Computed values

| formula | symmetry | system | method | result |
|---|---|---|---|---|
| TiTa2C2 | R-3m | dilute Cu solute | r²SCAN | solution energy of Cu relative to its pure element 2.89 eV; dissolution energy of copper at saturation 2.89 eV; V(cell with one Cu solute) − V(pristine cell) -2.9 Å^3; excess of the dissolution enthalpy at saturation over its element-referenced value 0.00 eV |
| La16Rh15In8B | Imm2, no. 44 | - | PBEsol | cell volume per atom 22.5 A^3/atom |
| Sr2ScAsO6 | Fm-3m, no. 225 | (210) surface plane | r²SCAN | surface energy γ 1.43 J m⁻² |
| Al2V4O9 | P-3c1, no. 165 | ion: Cu, by: interstitial, directions: 1 | a learned potential (on structures that it relaxed and DFT didn't) | copper interstitial migration energy along the most favorable pathway (machine-learning potential) 2.00 eV |